[harmonic transition-state theory on r2SCAN+rVV10//rev-vdW-DF2] HCOOH* → HCOO* + H* on Cp-precovered Ir(211) (1.6 Cp/nm²), 1.82 nm² cell (remark: the same calculation in rev-vdW-DF2 missed its lab check on clean surfaces' barriers): lg(k_fwd/s⁻¹) at 200 °C = 12.7, lg(k_fwd/s⁻¹) at 300 °C = 12.7, lg(k_fwd/s⁻¹) at 400 °C = 12.8, common logarithm of the rate constant of the back reaction in s⁻¹ per site, at 300 °C and unit coverages = 0.4